Within r2SCAN, monoclinic GeTiO4 (P21/c) (in the unit cell of GeSiO4) is found to have a calculated E_gap of 2.62 eV. rhombohedral Ag2BiPO6 (R3) (uniaxial [0001] strain of -1.2%) was studied in SevenNet-l3i5 (machine-learned potential), where its total energy per atom referenced to zero strain equals 0.279 meV atom⁻¹ and its tension-positive uniaxial stress equals -0.541 GPa.